Calculated properties

hexagonal TlLuLi (space group P6_3/mmc) by DFT (r2SCAN) => volumetric mass density 9.57 g cm⁻³, E_hull (compound itself excluded from the hull) -6 meV per atom, cohesive energy (E_coh) 2.99 eV per atom, density of states at the Fermi level 0.33 per eV per atom
Cs2PtBr6 (space group P-3m1) by r2SCAN+rVV10 => net magnetic moment μ 0.00 μ_B/atom
NiSi2P3 (space group Imm2) by DFT-PBE => volumetric mass density 3.29 g cm⁻³, E_hull (compound itself excluded from the hull) 4 meV per atom, cohesive energy (E_coh) 4.34 eV per atom, density of states at the Fermi level 0.23 per eV per atom
KHSiO3 (space group Cmce) by DFT (r2SCAN) => high-frequency dielectric constant ε∞ (r2SCAN) 2.38
TlTa2Se4 (space group P3m1) by vdW-DF-cx => volumetric mass density 9.19 g cm⁻³, E_hull (compound itself excluded from the hull) 17 meV per atom, density of states at the Fermi level 0.59 per eV per atom
trigonal PaSr2N2 (space group P-3m1) by DFT-PBEsol => logarithmic average phonon frequency ω_log 20.8 meV, intrinsic London penetration depth 90 nm, ξ0 (clean limit) 908 nm, λ⟨ω²⟩ 325 meV²
rhombohedral Au2Pt3KRb (space group R-3m), spin polarization neglected by DFT (r2SCAN) => volumetric mass density 10.41 g cm⁻³, cohesive energy (E_coh) 3.74 eV per atom, density of states at the Fermi level 0.69 per eV per atom
hexagonal diiron arsenide (space group P-62m) by DFT-PBE => volumetric mass density 8.23 g cm⁻³, E_hull (compound itself excluded from the hull) 91 meV per atom, cohesive energy (E_coh) 4.32 eV per atom, density of states at the Fermi level 0.92 per eV per atom
tetragonal Mn7La2O10 (space group I-4m2) by r2SCAN+U (remark: the magnetic order is undecided) => net magnetic moment μ 0.26 μ_B/atom
cubic Ni3Mn4Sb4 (space group P-43m) by DFT-PBE => E_f -0.09 eV per atom
CuPt-ordered GaInAs2 by r2SCAN+rVV10 => E_f -0.37 eV per atom
orthorhombic sodium superoxide (space group Pnnm) by DFT (r2SCAN) => site magnetic moment (max.) 0.31 μB, spontaneous magnetization 0.00 T, energy of the lowest non-ferromagnetic order relative to the ferromagnetic state -9 meV per magnetic atom